Compound & Space group & Case & Theory & Remark & Result \\
\hline
α-quartz SiO2 & P3221 & N on O's site next to Sn on Si's site, charge 0, C1 symmetry, local vibrational mode: the only one, mainly a stretch of Si-N, in a phonon gap & PBEsol at r²SCAN's lattice & its lab check passed, but had no case like this & mode frequency (harmonic) 914 cm⁻¹ \\
hydroxyl-covered (0001) face of alpha-Al2O3 with 15.3 bridged OH groups/nm² & - & gain peak (mostly the antisymmetric C-H stretch of CH3 bonded to O) in the infrared difference spectrum (after less before, reacting groups only, field normal to the surface, 20 cm-1 line width) of the step O-H* + Hf(OMe)4 → O-Hf(OMe)3* + MeOH, computational cell 1.4 nm² in area & r²SCAN+rVV10 & such values missed their lab check in r2SCAN+rVV10; the product may have lower forms & harmonic normal-mode frequency 3003 cm⁻¹ \\
gaseous NF3⁻ & - & doublet, much stretched, anion of: nitrogen trifluoride & ωB97X-D3(BJ) & - & ω_1 (harmonic, 6 modes in ascending order) 120 cm⁻¹; ω_2 (harmonic, 6 modes in ascending order) 162 cm⁻¹; ω_3 (harmonic, 6 modes in ascending order) 286 cm⁻¹; ω_4 (harmonic, 6 modes in ascending order) 556 cm⁻¹; ω_5 (harmonic, 6 modes in ascending order) 902 cm⁻¹; ω_6 (harmonic, 6 modes in ascending order) 1029 cm⁻¹ \\
H-covered Si(001)-2×1 & - & band of the twist of GeH2 bonded to two Si (mixed with the wag of GeH2 bonded to two Si; 2 modes per cell) at the reacting site before the step H* + H* → H2(g) (with one atom from each of two neighbouring top atoms that aren't dimerised (GeH-H and GeH-H); each site atom also has an outer H), 2.4 nm² cell & rev-vdW-DF2 & - & intensity-weighted harmonic frequency ΣI_iω_i/ΣI_i 551 cm⁻¹ \\